Calculated properties

| Compound | Case | Theory | Remark | Result |
|---|---|---|---|---|
| amorphous Ga-Zn mixed oxide with a molar Ga-to-Zn ratio of 1:1 | O atom (bonded to 1 Ga and 3 Zn at 1.85 to 2.29 Å), defect-free, quenched sample 5 | r2SCAN | such values missed their lab check; a learned potential made the glass | quadrupole coupling C_Q of ¹⁷O -3.37 MHz; field-gradient asymmetry η 0.83 |
| amorphous-phase In2O3 | In atom (neighbours O at 2.13, 2.18, 2.20, 2.25 and 2.29 Å; H at 1.89 Å; nearest metal In at 3.21 Å; 1.89 Å from the defect) at an O vacancy holding one H (charge +1; as H on metal; the missing O was bonded to 4 In; nearest metals In at 2.3 Å, In at 2.4 Å, In at 2.5 Å, In at 2.6 Å and In at 3.5 Å) | r2SCAN | such values missed their lab check, which had only other elements; a learned potential made the glass | quadrupole coupling C_Q of ¹¹⁵In 164 MHz; field-gradient asymmetry η 0.10 |
| bismuth interstitial in amorphous Ni60Nb40 | relaxed from the largest voids, mean over sites | r2SCAN | a learned potential made the glass | Bader charge of Bi (at rest) -0.27 e; Bader volume of Bi (at rest) 20.9 Å³; magnetic moment of Bi (at rest) 0 μB; distance from Bi to its nearest atom (at rest) 2.52 Å |
| wurtzite GaN | defect pair of an In atom occupying a Ga lattice site and a Ga vacancy defect (In_Ga–Vac_Ga), charge -2, spin 1/2, about Cs symmetry, nucleus: Ga with 4 N at 1.85 to 1.99 Å, 3.84 Å from the atom with the most spin, mean of 2 alike | HSE06 | - | quadrupole coupling eQVzz/h of ⁶⁹Ga -31.4 MHz; field-gradient asymmetry η 0.13; net spin on the atom (in its Voronoi cell) -0.001 electrons; net p spin on the atom (in its PAW sphere) -0.001 electrons |
| amorphous Ga-Zn oxide (Ga:Zn = 1:5) | O atom (bonded to 1 Ga and 3 Zn; 3.41 Å from the defect) at an O vacancy (charge 0; the missing O was bonded to 2 Ga and 1 Zn; nearest metals Ga at 1.6 Å, Ga at 1.8 Å, Zn at 2.5 Å, Zn at 3.0 Å and Zn at 3.4 Å) | LAK on r²SCAN geometries | such values missed their lab check; a learned potential made the glass | quadrupole coupling C_Q of ¹⁷O 2.66 MHz |
| hydroxylated monoclinic HfO2(-111), with 2.3 terminal OH and 2.3 bridging OH per nm² | C atom (bonded to 2 H, N and C) of intact adsorbed HNEtMe, coverage 0.76 per nm² | r²SCAN+rVV10 | - | shortest bond length C-H 1.09 Å; longest bond length C-H 1.10 Å; bond length C-N 1.48 Å; bond length C-C 1.51 Å; height above the adsorbate-free surface's top heavy atom 1.5 Å |
| amorphous In-Ga mixed oxide with a molar In-to-Ga ratio of 1:2 | O atom (bonded to 1 In and 2 Ga; 3.41 Å from the defect) at an O vacancy (charge 0; the missing O was bonded to 2 In and 1 Ga; nearest metals In at 1.6 Å, Ga at 1.8 Å, In at 2.7 Å, Ga at 3.0 Å and Ga at 3.3 Å) | HSE06 on r²SCAN geometries | such values missed their lab check; a learned potential made the glass | quadrupole coupling C_Q of ¹⁷O 4.95 MHz |
| C_O accompanied by added H near the interface of an a-SiO2 layer on a-InGaZnO4 (model #2) | 1.9 Å into the amorphous InGaZnO4 from interface 1 | HISS | one site in one model; a metastable level in HSE06; the glass itself may hold the carrier; includes a wider rearrangement of the stack; its depth differs with its charge; the same calculation in HSE06 missed its lab check | transition level above valence band of amorphous InGaZnO4 (+3/+2) 3.55 eV |